Computed values

Y on the Al site at the 180° domain boundary on the (10-10) plane in wurtzite AlN, zigzag IDB*, +4% biaxial strain perpendicular to c, q = 0, 94 Å² of wall per defect; r2SCAN+rVV10; shortest bond length of Y at its most favorable position at the domain wall: 2.19 angstrom; net atomic charge of Y from Bader analysis, most stable site at the DW: 2.00 e; smallest Y bond length, lower-energy domain: 2.19 angstrom; Bader charge on Y in the energetically favored domain: 2.00 e
Y substituting for Hf paired with an O vacancy at the 180° domain wall on (010) in polar orthorhombic (Pca2₁) HfO2, tetragonal mode flipped at the wall with zero polar-layer shift (local Pbca stacking), total defect charge +1, sites (0, 0, 0) and (0.25, -0.25, -0.25) of the nonpolar prototype cell, 3-fold O site, areal pair density 1/(53 Å²); r2SCAN+rVV10; shortest bond length of Y at its most favorable position at the domain wall: 2.17 angstrom; net atomic charge of Y from Bader analysis, most stable site at the DW: 2.24 e; smallest Y bond length, lower-energy domain: 2.17 angstrom; Bader charge on Y in the energetically favored domain: 2.24 e